First-principles data

solid Ba(thd)2(thf)4, molecular crystal, space group C2/c, 2 formula units per primitive cell
functional: rev-vdW-DF2
mean Ba-O bond length: 2.751 Å
shortest intermolecular C···H distance: 2.79 Å
shortest intermolecular H···H distance: 2.29 Å
shortest intermolecular C···C distance: 3.58 Å